Task: estimate the rev-vdW-DF2 result for the surface reaction CH3CH2CH3_ads → CH3CH2CH2_ads + H_ads on single-crystal Rh(211) (remark: not checked against measurements).
Answer: reaction energy E_rxn, non-interacting separate adsorbates -0.26 eV

Q: What does RPBE//r2SCAN+rVV10 give for the etch step (*Ge)2(*SiH)SiH + F2(g) → (*Ge)2SiHF + *SiHF (F2 breaking the Si-Si dimer bond; Ge in place of two of the site's Si neighbours) on Si(100)-(2×1), with one H on each dimer atom (1.18 nm² cell) (remark: not checked against measurements)?
A: The energy of the product relative to the separated reactants is -6.96 eV and the ΔE (separated reactants → product, best site) is -7.00 eV.

Q: What does rev-vdW-DF2 give for MoO2(CH3)Cl* dissociation into MoO2Cl* and CH3* on Mo(110) (remark: this method puts whole depositions too far uphill)?
A: The reaction energy E_rxn, non-interacting separate adsorbates is -0.40 eV.

Task: estimate the RPBE//rev-vdW-DF2 result for the reaction N2H4* + O* → NH2NH* + OH* on Ru(0001) precovered with 9.8 O per nm² (1.02 nm² cell) (remark: not checked against measurements).
Answer: reaction energy E_rxn, non-interacting separate adsorbates -0.07 eV

Q: What does rev-vdW-DF2 give for the reaction Ir(cod)* + O* → Ir* + cyclo[CH(O)CH2CH2CHCHCH2CH2CH]* on Ir(111) (cod: 1,5-cyclooctadiene) (remark: this method puts whole depositions too far uphill)?
A: The reaction energy E_rxn, non-interacting separate adsorbates is 1.62 eV.

Task: estimate the rev-vdW-DF2//r2SCAN+rVV10 result for the etch step *WF4 + *F → WF5(g) (the W is an adatom, and takes F from the terrace) on W(110) with a terrace F density of 3.5 per nm² (1.13 nm² cell) (remark: not checked against measurements; the open-shell product is less sure; the reference surface isn't in its lowest form; the surface rearranged as it relaxed).
Answer: ΔE_r for forming the separated products 4.53 eV, energy of the desorbed gaseous product relative to its adsorbed state 3.86 eV and desorption energy of the gaseous product relative to its most stable adsorbed state found 3.90 eV

Q: What does HSE06-D3(BJ)//r2SCAN+rVV10 give for the reaction O-H* + Ru(EtCp)2 → O-Ru(EtCp)* + EtCpH (Ru(EtCp)2 = bis(ethylcyclopentadienyl)ruthenium) at a full inhibitor layer of (dimethylamino)trimethylsilane (bound by SiMe3(NMe2) + H* → SiC3H9* + C2H7N; 2.0 per nm²) on β-Si3N4(0001) with surface group densities of 6.0 nm⁻² (OH) and 6.0 nm⁻² (NH) (1.50 nm² cell) (remark: not checked against measurements; the slab has a lower form)?
A: The ΔE_r for forming the adsorbed products from the non-interacting reactants is 2.69 eV and the reaction energy between isolated reactants and isolated products is 2.72 eV.

Q: What does r2SCAN+rVV10 give for the reaction O-H* + HfCp(NMe2)3 → O-Hf(C5H5)(NMe2)2* + HNMe2 (HfCp(NMe2)3 = (cyclopentadienyl)tris(dimethylamido)hafnium) at a full inhibitor layer of butylphosphonic acid (bound by BuPO3H2 + OH* → PC4H10O3* + H2O; 3.4 per nm²) on amorphous SiO2 with 4.1 OH/nm² (1.45 nm² cell) (remark: not checked against measurements; one patch of a glass that a learned potential made; the separated products may be too high; the slab has a lower form)?
A: The reaction energy between isolated reactants and isolated products is 0.31 eV.

Q: What does r2SCAN+rVV10//rev-vdW-DF2 give for the reaction HCO* → CH* + O* on N/Ti-terminated TiN(100) (remark: not checked against measurements)?
A: The reaction energy E_rxn, non-interacting separate adsorbates is -0.27 eV.

Q: What does r2SCAN+rVV10 give for the reaction [C6H13S]* + Hf(NMe2)4 → NMe2* + [C6H13S]Hf(NMe2)3 (Hf(NMe2)4 = tetrakis(dimethylamido)hafnium) at a full inhibitor layer of hexanethiol (bound by HexSH + OH* → C6H13S* + H2O; 4.2 per nm²) on amorphous HfO2 with 6.7 OH/nm² (1.19 nm² cell) (remark: not checked against measurements; in the adsorbed product the ligand only bridges to the surface; one patch of a glass that a learned potential made)?
A: The ΔE_r for forming the adsorbed products from the non-interacting reactants is 1.20 eV.

Q: What does rev-vdW-DF2//r2SCAN+rVV10 give for the reaction SiH3(NSi2H6) → SiH2(NSi2H6)* + H* on clean Cu(111) (0.88 nm² cell) (remark: not checked against measurements)?
A: The adsorbed-product state energy with respect to the isolated reactants (with annealing of the surface) is -1.06 eV.

Task: estimate the r2SCAN+rVV10//rev-vdW-DF2 result for the formation of CH3CH(CH3)CH3* and Al* from Al(CH3CH(CH2)CH3)* and H* on the Al/Co-terminated (110) surface of CoAl (remark: this method puts whole depositions too far uphill; the slab's lower magnetic state isn't used).
Answer: reaction energy E_rxn, non-interacting separate adsorbates 0.87 eV

Task: estimate the optB88-vdW//rev-vdW-DF2 result for the reaction MoCl* → Mo* + Cl* on Mo/N-terminated β-Mo2N(001) (remark: this method puts whole depositions too far uphill).
Answer: reaction energy E_rxn, non-interacting separate adsorbates 0.42 eV

Q: What does rev-vdW-DF2 give for the reaction IrCp(CO)* → Ir(Cp)* + CO* on Al/Ir-terminated IrAl(110) (remark: this method puts whole depositions too far uphill)?
A: The reaction energy E_rxn, non-interacting separate adsorbates is -0.34 eV.

Task: estimate the RPBE//rev-vdW-DF2 result for the reaction SiClN(CH3)2* → SiN(CH3)2* + Cl* on Si-terminated hexagonal MoSi2(10-11) (remark: not checked against measurements).
Answer: reaction energy E_rxn, non-interacting separate adsorbates -0.41 eV

Q: What does r2SCAN+rVV10//rev-vdW-DF2 give for ligand dissociation over Si-terminated CoSi2(111) (*Co(CH3C(O)CHC(CH2)O) → *Co + *CH3C(O)CHC(CH2)O) (remark: this method puts whole depositions too far uphill)?
A: The reaction energy E_rxn, non-interacting separate adsorbates is -0.24 eV.